At the DFT (r2SCAN) level, trigonal HfMoAs [P31m] shows an a of 7.088 Å and a unit cell dimension c of 3.475 Å.

At the DFT (r2SCAN) level, orthorhombic SrMg2Ti2O7 [Imm2] shows an a of 3.959 Å, a unit-cell parameter b of 16.52 Å and a unit cell dimension c of 4.071 Å.

At the DFT-PBEsol level, a substitutional Mg impurity at the Mn site (MgMn) in tetragonal Mn2Fe2Co [I4/mmm] (1 in every 10 substituted) shows an a of 2.780 Å, a unit cell dimension c of 14.28 Å, a doped-site bond distance d_avg, averaged over the 14 nearest neighbours of 2.631 Å and a lattice volume change on a per-atom basis of 1.651 %.

At the DFT (r2SCAN) level, tetragonal La2Ag3Zn4In [P-4m2] shows an a of 4.393 Å and a unit cell dimension c of 11.10 Å.

According to DFT (r2SCAN), orthorhombic CaSc2O4 [Cmcm] has an a of 3.111 Å, a unit-cell parameter b of 10.28 Å and a unit cell dimension c of 10.36 Å.

At the DFT (r2SCAN) level, a substitutional O impurity at the N site (ON) (next to 1 Al and 3 Ga) in tetragonal InGa5Al2N8 [P-4m2] (1 in every 16 substituted) shows an a of 6.434 Å, a unit cell dimension c of 4.537 Å, a doped-site bond distance d_avg, averaged over the 4 nearest neighbours of 2.033 Å and a lattice volume change on a per-atom basis of 1.229 %.

According to DFT (r2SCAN), a substitutional Mn impurity at the vanadium site (Mn_V) (site 2 of 3) in tetragonal V7Ir [I4/mmm] (1 in every 28 substituted) has an a of 4.200 Å, a unit cell dimension c of 11.88 Å, a doped-site bond distance d_avg, averaged over the 8 nearest neighbours of 2.529 Å and a lattice volume change on a per-atom basis of -0.753 %.

At the DFT (r2SCAN) level, Au substituting for Ag in Zr4Ag [I4/mmm] (1 in 5) shows an a of 3.214 Å, a unit cell dimension c of 21.22 Å, a doped-site bond distance d_avg, averaged over the 12 nearest neighbours of 3.081 Å and a lattice volume change on a per-atom basis of -0.128 %.